- monoclinic ZrO2 (space group P21/c), Cl on O's site next to interstitial H, charge 0, at a 3-fold site of O, C1 symmetry, local vibrational mode: the 3rd highest of 3: RPBE at r2SCAN's lattice harmonic wavenumber (72-site cell, one k-point) 879 cm-1
- hydroxylated monoclinic HfO2(-111), with 2.3 terminal OH and 2.3 bridging OH per nm², band of the bend of OH bonded to two Hf (mixed with the Hf-O stretch of OH bonded to two Hf; the 5th highest in wavenumber of 5 such; one mode per cell) at the reacting site after the step (O)2HfCl2* + H2O → (O)2HfCl(OH)* + HCl (earlier: HfCl4 binds at O-H and loses Cl as HCl, then the grafted group loses Cl as HCl to another O-H), 1.3 nm² cell: GGA-PBEsol (remark: such values missed their lab check in r2SCAN+rVV10; the product may have lower forms) harmonic wavenumber 596 cm-1
- (101) surface of α-cristobalite SiO2 with 4.9 NH2 groups per nm², band of the twist of NH2 bonded to Hf and Si (the higher in wavenumber of 2 such; one mode per cell) at the reacting site after the step N-H* + HfCl4 → N-HfCl3* + HCl, 1.6 nm² cell: r2SCAN+rVV10 (remark: such values missed their lab check in r2SCAN+rVV10; one of several forms of this termination; the product may have lower forms) harmonic wavenumber 1021 cm-1, harmonic wavenumber with D in place of H 795 cm-1
- diamond cubic Si (space group Fd-3m), interstitial C next to interstitial O, charge 0, Cs symmetry, local vibrational mode: the 2nd highest of 5: RPBE at r2SCAN's lattice harmonic wavenumber (64-site cell, one k-point) 832 cm-1
- clean Mo(110), band of the S-C stretch of CH2 bonded to C and S (mixed with the skeletal bend at Mo bonded to 10 Mo and S; one mode per cell) at the reacting site after the step EtSH → SEt* + H* (EtSH dissociates at a bond to H), 1.1 nm² cell: r2SCAN+rVV10 (remark: such values missed their lab check in r2SCAN+rVV10; the product may have lower forms) harmonic wavenumber 605 cm-1, harmonic wavenumber with D in place of H 577 cm-1
- adsorbate-free α-Al2O3(0001), band of the symmetric C-H stretch of CH3 bonded to Si (3 modes per cell) at the reacting site after the step SiMe3(NMe2) → SiMe3* + NMe2*, 1.4 nm² cell: GGA-PBEsol (remark: such values missed their lab check in r2SCAN+rVV10; the product may have lower forms) harmonic wavenumber (intensity-weighted mean) 2949 cm-1
- amorphous InGaZnO4 with 6.9 OH per nm², band of the bend of OH bonded to two Zn (the 2nd highest in wavenumber of 3 such; one mode per cell), 1.2 nm² cell: GGA-PBEsol (remark: such values missed their lab check in r2SCAN+rVV10; one small patch, and a learned potential made the glass) harmonic wavenumber 687 cm-1
- wurtzite GaN (space group P6_3mc, #186), scandium–hydrogen defect pair (Sc_{Ga}–H_{i}), charge +1, Cs symmetry, local vibrational mode: the 5th highest of 5, mostly of atoms other than the defect's H, in a phonon gap: r2SCAN meta-GGA (remark: its lab check passed, but had no case like this) harmonic wavenumber 479 cm-1, harmonic wavenumber (¹⁵N in place of ¹⁴N at an N 1.02 Å from the defect's H) 467 cm-1
- β-Si3N4(0001) with 6.0 NH2 and 6.0 NH per nm², band of the rock of CH3 bonded to Si (mixed with the antisymmetric Si-C stretch of CH3 bonded to Si; the 4th highest in wavenumber of 4 such; one mode per cell) at the reacting site after the step N-H* + SiMe3(NMe2) → N-SiMe2(NMe2)* + CH4, 1.5 nm² cell: GGA-PBEsol (remark: such values missed their lab check in r2SCAN+rVV10; the product may have lower forms) harmonic wavenumber 652 cm-1
- clean Ru(0001), band of the C-H stretch of CH2 bonded to C and three Ru (the higher in wavenumber of 2 such; one mode per cell) at the reacting site before the step Et* + H* → C2H6 (earlier: C2H6 dissociates at a bond to H), 1.0 nm² cell: GGA-PBEsol (remark: such values missed their lab check in r2SCAN+rVV10) harmonic wavenumber 2151 cm-1
- diamond (C), carbon–hydrogen defect pair (C_{i}–H_{i}), charge +1, Cs symmetry, local vibrational mode: the 2nd highest of 6 found about its light atoms: HSE06 at r2SCAN's lattice harmonic wavenumber 1888 cm-1
- H-passivated Si0.5Ge0.5(100)-2×1 surface with one H atom per dimer atom, band of the Si-H stretch of SiH bonded to two Ge and Si (one mode per cell) at the reacting site after the step Si-H* + Hf(NMe2)4 → Si-Hf(NMe2)3* + HNMe2, 1.2 nm² cell: rev-vdW-DF2 (remark: one random arrangement of the alloy; the product may have lower forms) harmonic wavenumber 2059 cm-1
- diamond-cubic Ge (space group Fd-3m, #227), carbon interstitial (C_{i}), at the measured lattice, charge +1, C2v symmetry, local vibrational mode: the highest of 2, mainly a stretch of Ge-C: RPBE harmonic wavenumber (64-site cell, one k-point) 721 cm-1
- saturated AlN(10-10) with one Al–NH2 bond per topmost Al and one N–H bond per topmost N, band of the Hf-Cl stretch of Cl bonded to Hf (one mode per cell) at the reacting site after the step N-H* + HfCl4 → N-HfCl3* + HCl, 0.9 nm² cell: r2SCAN+rVV10 (remark: noisy force constants; the product may have lower forms; less sure, as it couples to atoms that were held) harmonic wavenumber 361 cm-1, harmonic wavenumber with D in place of H 360 cm-1